We ran PBEsol on In2GaAlN4 (Amm2) (+1% uniaxial strain along [100], other dimensions held) and found that its median optical excitation energy is 5.630 eV, its strain energy is 1.126 meV per atom and its uniaxial stress σ (positive in tension) is 2.877 GPa.

When MnFe7 (I4/mmm) (+5.4% shear strain between [100] and [001]) is calculated with PET-OMat-S (machine-learned potential), the strain energy is 11.07 meV per atom and the shear component of the stress tensor is 5.828 GPa.

We ran RPA@r2SCAN on hcp In and found that its energy relative to the I4/mmm phase is 13.86 meV per atom.

When TiCo2PdSi4 (Pm) is calculated with SevenNet-0 (machine-learned potential) (remark: without LO-TO splitting), the highest optical phonon frequency at Γ is 433 1/cm.

We ran r²SCAN on Rb2Cu2TiS4 (P42/mcm) (+1% biaxial strain in the (001) plane) and found that its orientationally averaged effective hole mass (harmonic average) is 1.969 m0, its strain energy is 1.038 meV per atom and its average in-plane normal stress (+ tensile, − compressive) is 0.810 GPa.

When SnPt4S7Se3 (P3m1) (at 6 GPa) is calculated with OFR2, the DOS near E_F (about ±0.4 eV) is 0.150 states/eV per atom.

We ran r²SCAN on La2HfSn2 (Immm) and found that its ρ_calc is 7.616 g/cm3, its average nearest-neighbour interatomic distance is 3.108 Å, its unit-cell parameter a is 4.545 Å, its lattice constant b is 6.602 Å, its unit-cell edge length c is 10.08 Å and its mean bond length between the Hf site and its 4 nearest neighbours is 2.906 Å.

We ran N12 on Ni2RhAl4 (R-3m) and found that its DOS near E_F (about ±0.2 eV) is 0.277 states/eV per atom.

When ordered Sn0.5Ge0.5O2 (Cmmm) is calculated with sX-LDA, the theoretical band-gap energy is 2.8 eV.

We ran r²SCAN on Rb2KAu3Sb2 (R-3m) and found that its ρ_calc is 6.558 g/cm3, its average nearest-neighbour interatomic distance is 3.061 Å, its unit-cell parameter a is 6.479 Å, its unit-cell edge length c is 21.82 Å and its mean bond length between the Au site and its 2 nearest neighbours is 2.670 Å.

We ran PET-OMAD-S (machine-learned potential) on Mg3S2Te (Immm) and found that its bulk modulus B is 64 GPa.

When Sn3ZnO4 (Amm2) is calculated with LDA, the conduction-band effective mass is 0.36 m0.

We ran r²SCAN on ordered Nb1.5Ta1.5HfC4 (P2/m) and found that its theoretical band-gap energy is 0.0 eV.

When TaPtS3Se (P3m1) is calculated with r²SCAN (remark: doubtful: it includes the strain energy of another functional's geometry), the heat of formation is -0.8 eV/atom.

When In3Al2Ga2Sb2As5 (Cm) is calculated with PET-OMat-S (machine-learned potential), the VRH shear modulus G is 28.03 GPa, the VRH-averaged elastic modulus E is 70.86 GPa, the VRH Poisson's ratio is 0.264, the Vickers hardness (empirical model) is 4.232 GPa, the longitudinal sound velocity v_l (polycrystalline) is 4.210 km s⁻¹ and the shear sound speed (polycrystalline) is 2.384 km s⁻¹.

Experimentally, Ar (solid, Fm-3m) at ambient pressure has an electron mass of 0.45 m_e (from Wannier series of CH3I impurity, impurity exciton spectra). When fcc Ar (Fm-3m) (at 8 GPa) is calculated with LDA, the conduction-band effective mass is 0.43 m0.

When RuMo5Cu2 (P-6m2) is calculated with PET-OMat-S (machine-learned potential), the heat of formation is 0.4 eV/atom.

When CdZnGeSe4 (I-4) (-1.5% biaxial strain in the (001) plane) is calculated with MACE-MPA-0 (machine-learned potential), the cell volume per atom is 26 Å³ per atom.

We ran rVV10 on NbReS3Se (P3m1) and found that its cell volume per atom is 20 Å³ per atom.

We ran PET-OMat-S+D3(BJ) (machine-learned potential) on LiY2RuO6 (C2/m) (at 10 GPa) and found that its cell volume per atom is 10 Å³ per atom.

We ran r²SCAN on Nb2Cu (P63/mmc) (at 10 GPa) and found that its unit-cell parameter a is 4.429 Å, its unit-cell edge length c is 5.358 Å, its ρ_calc is 9.099 g/cm3, its average nearest-neighbour interatomic distance is 2.598 Å, its minimum first-shell distance around Cu is 2.557 Å and its longest center-to-vertex distance in the Cu coordination polyhedron is 2.887 Å.

We ran r²SCAN on Ag3AlGa2S6 (P31c) and found that its heat of formation is -0.6 eV/atom.

When K2TiBr4I2 (C2/m) (at 6 GPa) is calculated with HSE06 (remark: doubtful: two programs disagree under PBEsol), the median optical excitation energy is 6.272 eV.

When La2Pd4P3 (I-4m2) is calculated with r²SCAN, the DOS near E_F (about ±0.2 eV) is 0.223 states/eV per atom, the VRH shear modulus G is 50.48 GPa, the VRH-averaged elastic modulus E is 133.8 GPa, the elastic modulus C11 is 210.5 GPa, the elastic modulus C12 is 82.18 GPa and the elastic modulus C13 is 86.66 GPa.

We ran PBEsol on Sr4RhAg3 (R-3m) (on the lattice of Ca4RhAg3) and found that its elastic modulus C33 is 122.5 GPa, its elastic modulus C44 is 21.25 GPa, its VRH Poisson's ratio is 0.352, its longitudinal sound velocity v_l (polycrystalline) is 3.880 km s⁻¹, its shear sound speed (polycrystalline) is 1.855 km s⁻¹ and its elastic Debye temperature θ_D is 219.3 K.

As measured, unstrained In2O3 (Ia-3) has an electron mass of 0.3 m_e (density-of-states). We ran r²SCAN on In2O3 (C2/m) (on the lattice of Sc2O3) and found that its conduction-band effective mass is 0.20 m0.

When LaCuSb2O7Cl (P4/mmm) is calculated with WC, the degree of spin polarisation around E_F is -24.77 % and the largest local spin magnetic moment μ_spin is 0.513 μB.

When La2YBiTe2 (Imm2) (-2.4% uniaxial strain along [001]) is calculated with HSE06, the DOS near E_F (about ±0.2 eV) is 0.451 states/eV per atom, the strain energy is 3.124 meV per atom and the uniaxial stress σ (positive in tension) is -1.292 GPa.

When an ultrathin sheet of CdSnSeTe (+2% biaxial strain in its plane) is calculated with PBEsol (remark: doubtful), the EA is 4.6 eV.

When CaGe3Te4 (Pm) is calculated with HSE06, the theoretical E_g^dir is 0.862 eV and the median optical excitation energy is 2.442 eV.

We ran MACE-MPA-0 (machine-learned potential) on Cu2HfSSe2 (C2/m) (-1.2% uniaxial strain along [010]) and found that its strain energy is 0.793 meV per atom and its uniaxial stress σ (positive in tension) is -1.021 GPa.

When CaMn2P2 (I4/mmm) (+0.5% biaxial strain in the (001) plane) is calculated with PBEsol, the cell volume per atom is 14 Å³ per atom.